DFT results

rhombohedral gallium chromium oxide GaCrO₃ (#148) (temperature: 600) was studied in r²SCAN+U (remark: without scattering by spins), where its lattice thermal conductivity in its best direction at 600 K by the Boltzmann equation in r2SCAN+U equals 7.97 W/(m K), its mean lattice thermal conductivity with one isotope of each element at 600 K by the Boltzmann equation in r2SCAN+U equals 7.74 W/(m K), its lattice thermal conductivity along a at 600 K by the Boltzmann equation in r2SCAN+U equals 7.58 W/(m K), its lattice thermal conductivity along b at 600 K by the Boltzmann equation in r2SCAN+U equals 7.58 W/(m K) and its lattice thermal conductivity along c at 600 K by the Boltzmann equation in r2SCAN+U equals 7.97 W/(m K).
Within r²SCAN+U, monoclinic BaCr₃P₄O₁₄ (#14) (temperature: 600) (remark: without scattering by spins) is found to have a lattice thermal conductivity in its best direction at 600 K by the Boltzmann equation in r2SCAN+U of 1.27 W/(m K), a mean lattice thermal conductivity with one isotope of each element at 600 K by the Boltzmann equation in r2SCAN+U of 1.07 W/(m K), a lattice thermal conductivity along a at 600 K by the Boltzmann equation in r2SCAN+U of 1.19 W/(m K), a lattice thermal conductivity along b at 600 K by the Boltzmann equation in r2SCAN+U of 0.81 W/(m K) and a lattice thermal conductivity along c at 600 K by the Boltzmann equation in r2SCAN+U of 1.15 W/(m K).